DFT results

PbTe₂ (No. 58) | rev-vdW-DF2 | theoretical electronic band gap: 0.23 eV
FrAuSe (Cmcm), (100) surface, 7.3 Å film | sX-LDA | theoretical electronic band gap: 2.06 eV
(110)-oriented RuCo₄Ni₃ surface (No. 25), 6.1 Å thick film | HSE06 | theoretical electronic band gap: 0.00 eV
Pd8InSn2 (Immm) | HSE06 | theoretical electronic band gap: 0.00 eV
SrGaSb (Pnma), (100) surface, 12.1 Å film | PBEsol | theoretical electronic band gap: 0.00 eV
(100)-oriented LaRhNiSnSb surface (No. 129), 8.8 Å thick film | PBEsol+DMFT | theoretical electronic band gap: 0.00 eV
Hf₃S₂Se₂Te₂ (No. 5), isolated sheet, 2-layer stack | vdW-DF | theoretical electronic band gap: 0.41 eV
(100)-oriented PdTl₂Br₂Cl₄ surface (No. 139), 13.9 Å thick film | HSEsol | theoretical electronic band gap: 1.62 eV
ZrGe3 (Cmcm), (001) surface, 7.6 Å film | PBEsol+D3(BJ) | theoretical electronic band gap: 0.00 eV
(010)-oriented MgNd₂TiO₆ surface (No. 14), 8.4 Å thick film | PBEsol | theoretical electronic band gap: 0.25 eV
SrLaAsS (No. 160) | HSE06 | theoretical electronic band gap: 1.30 eV
(001)-oriented Zr₂MoSi₆ surface (No. 21), 20.0 Å thick film | HISS+SOC | theoretical electronic band gap: 0.00 eV